Simulation summary

formula & system & theory & remark & segregation energy from a substitutional site in bulk CoSi2 (negative if bound) [eV] \\
\hline
P substituting for Co at the Σ9 (221)[1-10] symmetric tilt grain boundary in fluorite CoSi2 & solute on the Co site 0.6 Å away from the interface plane, boundary area of 1.27 nm² per solute atom & DFT (r2SCAN) & not checked against measurements & 0.06 \\